DFT results

| formula | symmetry | functional | remark | result | observed |
|---|---|---|---|---|---|
| SnHg₂SiAs₄ | I-4, No. 82 | r2SCAN+rVV10 | - | elongation of the equilibrium crystal habit 1.05; equilibrium morphology flatness 1; Wulff area fraction of the main facet family 25 %; area-averaged γ of the equilibrium crystal shape (ECS) 0.65 J m⁻²; nanoparticle formation energy (size 5 nm) 0.096 eV per atom; sphericity of the equilibrium crystal shape 0.97 | - |
| Sn₁₀Sr₇As₁₂ | P-1, No. 2 | r2SCAN+rVV10 | - | elongation of the equilibrium crystal habit 1.1; equilibrium morphology flatness 1.52; Wulff area fraction of the main facet family 36 %; area-averaged γ of the equilibrium crystal shape (ECS) 0.51 J m⁻²; nanoparticle formation energy (size 5 nm) -0.613 eV per atom; sphericity of the equilibrium crystal shape 0.85 | - |
| WPbTe₃ | P-1, No. 2 | r2SCAN+rVV10 | - | elongation of the equilibrium crystal habit 1.16; equilibrium morphology flatness 2.6; Wulff area fraction of the main facet family 60 %; area-averaged γ of the equilibrium crystal shape (ECS) 0.31 J m⁻²; nanoparticle formation energy (size 5 nm) -0.138 eV per atom | - |
| Hf₆Sc₂Ba₉O₂₃F₂ | I4/mmm, No. 139 | r²SCAN | - | elongation of the equilibrium crystal habit 1; equilibrium morphology flatness 1.45; area-averaged γ of the equilibrium crystal shape (ECS) 0.96 J m⁻²; nanoparticle formation energy (size 5 nm) -3.502 eV per atom | - |
| NaLiSr4Co16Al12Si4 | P4mm | r²SCAN | - | elongation of the equilibrium crystal habit 1; equilibrium morphology flatness 6.87; Wulff area fraction of the main facet family 78 %; area-averaged γ of the equilibrium crystal shape (ECS) 0.53 J m⁻²; nanoparticle formation energy (size 5 nm) -0.340 eV per atom | - |
| Hf₄RbN₅ | R3m, No. 160 | r²SCAN | - | elongation of the equilibrium crystal habit 1; Wulff area fraction of the main facet family 70 %; sphericity of the equilibrium crystal shape 0.63 | - |
| Cu₂BaO₄ | I4₁/a, No. 88 | r2SCAN+U | - | elongation of the equilibrium crystal habit 1; equilibrium morphology flatness 1.49; Wulff area fraction of the main facet family 38 %; area-averaged γ of the equilibrium crystal shape (ECS) 0.88 J m⁻²; nanoparticle formation energy (size 5 nm) -1.282 eV per atom; sphericity of the equilibrium crystal shape 0.91 | - |
| Al23B50 | P-1 | r²SCAN | - | elongation of the equilibrium crystal habit 1.05; equilibrium morphology flatness 1.43; Wulff area fraction of the main facet family 13 %; area-averaged γ of the equilibrium crystal shape (ECS) 1.94 J m⁻²; nanoparticle formation energy (size 5 nm) 0.069 eV per atom; sphericity of the equilibrium crystal shape 0.92 | - |
| Ti₃MgLi₂O₈ | P2₁3, No. 198 | r²SCAN | - | elongation of the equilibrium crystal habit 1; equilibrium morphology flatness 1; Wulff area fraction of the main facet family 61 %; area-averaged γ of the equilibrium crystal shape (ECS) 1.01 J m⁻²; nanoparticle formation energy (size 5 nm) -3.014 eV per atom; sphericity of the equilibrium crystal shape 0.91 | - |
| In₁₆Ni₁₈RbCsSb₄ | R3m, No. 160 | r2SCAN+rVV10 | - | elongation of the equilibrium crystal habit 1; equilibrium morphology flatness 2.91; Wulff area fraction of the main facet family 57 %; area-averaged γ of the equilibrium crystal shape (ECS) 0.71 J m⁻²; nanoparticle formation energy (size 5 nm) -0.091 eV per atom; sphericity of the equilibrium crystal shape 0.76 | - |
| YLa₂O₃ | P-3m1, No. 164 | r²SCAN | - | elongation of the equilibrium crystal habit 1; equilibrium morphology flatness 1.05; Wulff area fraction of the main facet family 57 %; area-averaged γ of the equilibrium crystal shape (ECS) 0.98 J m⁻²; nanoparticle formation energy (size 5 nm) -2.955 eV per atom; sphericity of the equilibrium crystal shape 0.92 | - |
| BiHgAs | P3m1, No. 156 | r2SCAN+rVV10 | - | elongation of the equilibrium crystal habit 1; equilibrium morphology flatness 1.15; Wulff area fraction of the main facet family 27 %; area-averaged γ of the equilibrium crystal shape (ECS) 0.46 J m⁻²; nanoparticle formation energy (size 5 nm) 0.152 eV per atom; sphericity of the equilibrium crystal shape 0.96 | - |
| BiSb₄Te₂ | C2/m, No. 12 | r2SCAN+D4 | - | elongation of the equilibrium crystal habit 1.44; equilibrium morphology flatness 1.18; Wulff area fraction of the main facet family 22 %; area-averaged γ of the equilibrium crystal shape (ECS) 0.33 J m⁻²; nanoparticle formation energy (size 5 nm) 0.012 eV per atom; sphericity of the equilibrium crystal shape 0.90 | - |
| Sr4Nb5O15 | C2/m | r²SCAN | - | elongation of the equilibrium crystal habit 1.03; equilibrium morphology flatness 1.05; Wulff area fraction of the main facet family 35 %; area-averaged γ of the equilibrium crystal shape (ECS) 1.28 J m⁻²; nanoparticle formation energy (size 5 nm) -2.986 eV per atom; sphericity of the equilibrium crystal shape 0.92 | - |
| AlGa₃O₆ | R-3, No. 148 | r²SCAN | - | elongation of the equilibrium crystal habit 1; equilibrium morphology flatness 1.39; area-averaged γ of the equilibrium crystal shape (ECS) 1.48 J m⁻²; nanoparticle formation energy (size 5 nm) -2.256 eV per atom | - |
| PdO₂ | Pnnm, No. 58 | r2SCAN+rVV10 | - | elongation of the equilibrium crystal habit 1.33; equilibrium morphology flatness 1.02; Wulff area fraction of the main facet family 42 %; area-averaged γ of the equilibrium crystal shape (ECS) 1.78 J m⁻²; nanoparticle formation energy (size 5 nm) -0.354 eV per atom; sphericity of the equilibrium crystal shape 0.91 | - |
| Hf5TaN6 | C2/m | r²SCAN | - | elongation of the equilibrium crystal habit 1.01; equilibrium morphology flatness 1; area-averaged γ of the equilibrium crystal shape (ECS) 1.57 J m⁻²; nanoparticle formation energy (size 5 nm) -1.571 eV per atom | - |
| SbP₈ | C2/m, No. 12 | r2SCAN+rVV10 | - | elongation of the equilibrium crystal habit 1.08; equilibrium morphology flatness 3.33; Wulff area fraction of the main facet family 60 %; area-averaged γ of the equilibrium crystal shape (ECS) 0.41 J m⁻²; nanoparticle formation energy (size 5 nm) 0.113 eV per atom; sphericity of the equilibrium crystal shape 0.71 | - |
| Sc5CN4 | I4/m | r²SCAN | - | elongation of the equilibrium crystal habit 1.06; equilibrium morphology flatness 1; Wulff area fraction of the main facet family 68 %; area-averaged γ of the equilibrium crystal shape (ECS) 1.36 J m⁻²; nanoparticle formation energy (size 5 nm) -1.616 eV per atom; sphericity of the equilibrium crystal shape 0.81 | - |
| Bi₄Re₁₆Ta₁₄Hf₄Li | Amm2, No. 38 | r²SCAN | with most of the surface rearranged | elongation of the equilibrium crystal habit 1; equilibrium morphology flatness 10.35; Wulff area fraction of the main facet family 84 %; area-averaged γ of the equilibrium crystal shape (ECS) 0.57 J m⁻²; sphericity of the equilibrium crystal shape 0.43 | - |
| Bi₂Ge₃Se₆ | P2₁/m, No. 11 | r2SCAN+D4 | - | elongation of the equilibrium crystal habit 1.01; equilibrium morphology flatness 1.18; Wulff area fraction of the main facet family 23 %; area-averaged γ of the equilibrium crystal shape (ECS) 0.33 J m⁻²; nanoparticle formation energy (size 5 nm) -0.209 eV per atom; sphericity of the equilibrium crystal shape 0.91 | - |
| AuIn2S3Cl | R-3m | r2SCAN+rVV10 | - | elongation of the equilibrium crystal habit 1; equilibrium morphology flatness 1.02; Wulff area fraction of the main facet family 41 %; area-averaged γ of the equilibrium crystal shape (ECS) 0.47 J m⁻²; nanoparticle formation energy (size 5 nm) -0.630 eV per atom; sphericity of the equilibrium crystal shape 0.94 | - |
| diaspore (AlO(OH)) | Pnma | r²SCAN | - | elongation of the equilibrium crystal habit 1.15; equilibrium morphology flatness 1.43; Wulff area fraction of the main facet family 41 %; area-averaged γ of the equilibrium crystal shape (ECS) 1.04 J m⁻²; nanoparticle formation energy (size 5 nm) -2.431 eV per atom; sphericity of the equilibrium crystal shape 0.87 | AlO(OH) (boehmite, Cmcm): mean surface energy = 0.5 J/m² |
| Th₅SrSb₃ | Pm, No. 6 | r2SCAN+rVV10 | - | elongation of the equilibrium crystal habit 1.04; equilibrium morphology flatness 1.07; Wulff area fraction of the main facet family 17 %; area-averaged γ of the equilibrium crystal shape (ECS) 1.02 J m⁻²; nanoparticle formation energy (size 5 nm) -0.373 eV per atom; sphericity of the equilibrium crystal shape 0.95 | - |
| ThNa₂Cl₆ | P4₂/mnm, No. 136 | r2SCAN+rVV10 | - | elongation of the equilibrium crystal habit 1.14; equilibrium morphology flatness 1; area-averaged γ of the equilibrium crystal shape (ECS) 0.22 J m⁻²; nanoparticle formation energy (size 5 nm) -2.313 eV per atom; contribution of {001} to the surface area of the equilibrium crystal shape (ECS) 18 % | - |
| NiMg₇O₈ | P4/mmm, No. 123 | r2SCAN+U | - | elongation of the equilibrium crystal habit 1; equilibrium morphology flatness 1.03; Wulff area fraction of the main facet family 66 %; area-averaged γ of the equilibrium crystal shape (ECS) 1.09 J m⁻²; nanoparticle formation energy (size 5 nm) -2.732 eV per atom; sphericity of the equilibrium crystal shape 0.81 | - |
| Ti₂K₂O₅ | C2/m, No. 12 | r²SCAN | - | elongation of the equilibrium crystal habit 1.83; equilibrium morphology flatness 1.3; Wulff area fraction of the main facet family 42 %; area-averaged γ of the equilibrium crystal shape (ECS) 0.44 J m⁻²; nanoparticle formation energy (size 5 nm) -2.822 eV per atom; sphericity of the equilibrium crystal shape 0.82 | - |
| GaV4Te4Se4 | F-43m | r2SCAN+rVV10 | - | elongation of the equilibrium crystal habit 1; equilibrium morphology flatness 1; area-averaged γ of the equilibrium crystal shape (ECS) 0.41 J m⁻²; nanoparticle formation energy (size 5 nm) -0.647 eV per atom | - |
| Fe₅Mn₅Si₆ | Amm2, No. 38 | r²SCAN | - | elongation of the equilibrium crystal habit 1.02; equilibrium morphology flatness 1.09; area-averaged γ of the equilibrium crystal shape (ECS) 1.99 J m⁻²; nanoparticle formation energy (size 5 nm) -0.155 eV per atom; sphericity of the equilibrium crystal shape 0.97 | - |
| TiV5C6 | C2/m | r²SCAN | - | elongation of the equilibrium crystal habit 1; equilibrium morphology flatness 1; area-averaged γ of the equilibrium crystal shape (ECS) 1.43 J m⁻²; nanoparticle formation energy (size 5 nm) -0.488 eV per atom; sphericity of the equilibrium crystal shape 0.81 | - |
| Bi₁₈Zr₂₇Cs₂N₁₈ | P-6m2, No. 187 | r²SCAN | with most of the surface rearranged | elongation of the equilibrium crystal habit 1; equilibrium morphology flatness 4.93; Wulff area fraction of the main facet family 73 %; area-averaged γ of the equilibrium crystal shape (ECS) 0.27 J m⁻²; nanoparticle formation energy (size 5 nm) -1.093 eV per atom | - |
| Mg₂₆O₂₅ | R-3, No. 148 | r²SCAN | - | elongation of the equilibrium crystal habit 1; equilibrium morphology flatness 1; Wulff area fraction of the main facet family 100 %; area-averaged γ of the equilibrium crystal shape (ECS) 1.04 J m⁻²; nanoparticle formation energy (size 5 nm) -2.794 eV per atom; sphericity of the equilibrium crystal shape 0.81 | - |